DFT (r2SCAN) predicts that defect chalcopyrite CdAl2Te4 in I-4, no. 82 has a density of 4.859 g/cm³, a mean distance to the nearest neighbour of 2.666 Å, a lattice constant a of 6.244 Å, a lattice constant c of 11.87 Å and a mean distance from the Te site to its 3 nearest neighbours of 2.707 Å. When it is measured, the density is 5.1 g/cm³ (defect chalcopyrite, structure assignment uncertain) and a = 6.011, c = 12.21 Å (defect chalcopyrite, 298 K, structure uncertain). hybrid DFT (HSE06) gives KBiHf2O6 in R3 a density of 8.342 g/cm³, a mean distance to the nearest neighbour of 2.126 Å, a lattice constant a of 5.780 Å, a lattice constant c of 14.47 Å and a mean distance from the Hf site to its first shell of neighbours of 2.054 Å. DFT (r2SCAN) gives Zn2STe in I-42d a density of 5.087 g/cm³, a mean distance to the nearest neighbour of 2.428 Å, a lattice constant a of 5.751 Å, a lattice constant c of 11.47 Å and a mean distance from the Zn site to its 2 nearest neighbours of 2.361 Å. DFT (r2SCAN) gives monoclinic RbMoO3Cl in P2_1/m, no. 11 a density of 3.190 g/cm³, a mean distance to the nearest neighbour of 2.229 Å, a lattice constant a of 6.283 Å, a lattice constant b of 3.832 Å, a lattice constant c of 11.88 Å and a β of the conventional cell of 105.3 °. DFT (r2SCAN) gives Ca4CdSn2 in R-3m a density of 3.847 g/cm³, a mean distance to the nearest neighbour of 3.271 Å, a lattice constant a of 5.385 Å, a lattice constant c of 26.31 Å and a mean distance from the Cd site to its 8 nearest neighbours of 3.302 Å. DFT (PBEsol) gives monoclinic WCo4Au4 in Cm, no. 8 a density of 15.87 g/cm³, a mean distance to the nearest neighbour of 2.501 Å, a lattice constant a of 12.07 Å, a lattice constant b of 3.429 Å, a lattice constant c of 8.313 Å and a β of the conventional cell of 132.8 °. DFT (r2SCAN) gives LuPt2Ni in P4/mmm a density of 16.42 g/cm³, a mean distance to the nearest neighbour of 2.808 Å, a lattice constant a of 4.001 Å, a lattice constant c of 3.940 Å and a mean distance from the Lu site to its 12 nearest neighbours of 2.815 Å. DFT (PBEsol) predicts that tetragonal Mg2Co2Sn in P4/mbm, no. 127 has a density of 5.825 g/cm³, a mean distance to the nearest neighbour of 2.494 Å, a lattice constant a of 6.258 Å, a lattice constant c of 4.152 Å and a mean distance from the Sn site to its 4 nearest neighbours of 2.471 Å. DFT (r2SCAN) gives tetragonal Ca2MgHgP4 in I-4m2, no. 119 a density of 4.282 g/cm³, a mean distance to the nearest neighbour of 2.756 Å, a lattice constant a of 3.947 Å, a lattice constant c of 21.35 Å and a mean distance from the P site to its first shell of neighbours of 2.802 Å. DFT (r2SCAN) gives trigonal MgSn2O3 in P3m1, no. 156 a density of 4.613 g/cm³, a mean distance to the nearest neighbour of 2.095 Å, a lattice constant a of 3.359 Å and a mean distance from the Sn site to its 4 nearest neighbours of 2.456 Å. DFT (r2SCAN) predicts that orthorhombic SrPbOSe2 in Pnma, no. 62 has a density of 6.314 g/cm³, a mean distance to the nearest neighbour of 2.489 Å, a lattice constant a of 7.847 Å, a lattice constant b of 4.116 Å, a lattice constant c of 15.27 Å and a mean distance from the Pb site to its 2 nearest neighbours of 2.329 Å. DFT (r2SCAN) predicts that tetragonal La3ZrIr2Rh2 in P4mm, no. 99 has a density of 10.58 g/cm³, a mean distance to the nearest neighbour of 2.964 Å, a lattice constant a of 3.426 Å, a lattice constant c of 14.69 Å and a mean distance from the La site to its 14 nearest neighbours of 3.287 Å. DFT (PBEsol) gives monoclinic Li2ZnSiSe2Te2 in C2, no. 5 a density of 4.328 g/cm³, a mean distance to the nearest neighbour of 2.429 Å, a lattice constant a of 13.40 Å, a lattice constant b of 5.733 Å, a lattice constant c of 5.656 Å and a β of the conventional cell of 113.2 °. DFT (r2SCAN) gives orthorhombic Sr2Rh2Pd in Immm, no. 71 a density of 7.116 g/cm³, a mean distance to the nearest neighbour of 2.797 Å, a lattice constant a of 4.722 Å, a lattice constant b of 5.108 Å, a lattice constant c of 9.433 Å and a mean distance from the Pd site to its 4 nearest neighbours of 2.698 Å. DFT (r2SCAN) gives rhombohedral LaLuAsBi in R3m, no. 160 a density of 8.401 g/cm³, a mean distance to the nearest neighbour of 3.014 Å, a lattice constant a of 4.358 Å, a lattice constant c of 21.55 Å and a mean distance from the As site to its 6 nearest neighbours of 3.008 Å. DFT (r2SCAN) gives monoclinic GaB5N3Sb3 in Cm, no. 8 a density of 4.687 g/cm³, a mean distance to the nearest neighbour of 1.756 Å, a lattice constant a of 12.65 Å, a lattice constant b of 2.695 Å, a lattice constant c of 11.10 Å and a β of the conventional cell of 96.13 °. DFT (PBEsol) gives MnCo2Pb in Fm-3m (+0.75% uniaxial strain along [001]) a density of 11.65 g/cm³, a mean distance to the nearest neighbour of 2.601 Å, a shortest distance from Co to its first shell of neighbours of 2.601 Å, a longest distance from Co to its first shell of neighbours of 2.601 Å and a mean transverse strain of -0.294 %. DFT (r2SCAN) gives Ta2CoCu in I4/mmm a density of 13.97 g/cm³, a mean distance to the nearest neighbour of 2.575 Å, a lattice constant a of 3.844 Å, a lattice constant c of 15.59 Å and a mean distance from the Ta site to its first shell of neighbours of 2.774 Å. r2SCAN+rVV10 gives trigonal Sn2WSe4Te2 in P3m1, no. 156 a density of 6.913 g/cm³, a mean distance to the nearest neighbour of 2.747 Å, a lattice constant a of 3.696 Å, a lattice constant c of 20.14 Å and a mean distance from the W site to its 6 nearest neighbours of 2.757 Å. DFT (r2SCAN) predicts that trigonal Fe8PtNi in P3m1, no. 156 has a density of 9.300 g/cm³, a mean distance to the nearest neighbour of 2.564 Å, a lattice constant a of 2.585 Å, a lattice constant c of 21.62 Å and a mean distance from the Pt site to its 12 nearest neighbours of 2.639 Å. DFT (r2SCAN) predicts that rock-salt GaSb has a density of 6.721 g/cm³, a mean distance to the nearest neighbour of 2.871 Å, a lattice constant a of 5.741 Å and a mean distance from the Sb site to its 6 nearest neighbours of 2.871 Å. In experiments on GaSb (cubic, F-43m), the density is 5.61 g/cm³. DFT (r2SCAN) predicts that Co3GeTe4 in I-42m has a density of 5.878 g/cm³, a mean distance to the nearest neighbour of 2.579 Å, a lattice constant a of 5.996 Å, a lattice constant c of 11.94 Å and a mean distance from the Co site to its 4 nearest neighbours of 2.564 Å. DFT (r2SCAN) gives orthorhombic InNi4 in Immm, no. 71 (AFM, alternating (010) planes) a density of 9.446 g/cm³ and a mean distance to the nearest neighbour of 2.457 Å. r2SCAN+D3(BJ) gives rhombohedral As10Te3 in R-3m, no. 166 a density of 6.085 g/cm³, a mean distance to the nearest neighbour of 2.650 Å, a lattice constant a of 3.860 Å, a lattice constant c of 71.83 Å and a mean distance from the As site to its first shell of neighbours of 2.654 Å.